Compound & Symmetry & Case & Method & Remark & Result \\
\hline
Ge1 Si3 Sn6 & R3m & ε_[112̄0] = -1%, uniaxial & MACE-MPA-0 (machine-learned potential) & without LO-TO splitting & maximum zone-center phonon frequency (no LO-TO splitting) 301 cm⁻¹ \\
Hf2TiSiO8 & I-4m2 & at 3 GPa & r²SCAN & - & minimum optical phonon frequency ω_min at the Γ point (imaginary modes negative) 108.3 cm⁻¹; average lattice thermal conductivity at 300 K 5.600 W/mK; lattice thermal conductivity κ_⊥ (normal to c) at 300 K 5.540 W/mK; c-axis lattice thermal conductivity at 300 K 5.720 W/mK; κ_l,avg (300 K, no isotope scattering) 5.614 W/mK \\
As3 Cd2 Ge1 P1 Si1 & P1 & - & GGA-PBEsol & - & transverse wave speed c_T in a polycrystalline solid 2.513 km/s; θ_D from the mean sound velocity 291.3 K \\
LiHfIrSn & F-43m & - & r²SCAN+D3(BJ) & - & minimum optical phonon frequency ω_min at the Γ point (imaginary modes negative) 153.8 cm⁻¹; ⟨ε_∞⟩ 14.74; isotropically averaged refractive index n(λ → ∞) 3.839; birefringence Δn (n_e − n_o) 0.000 \\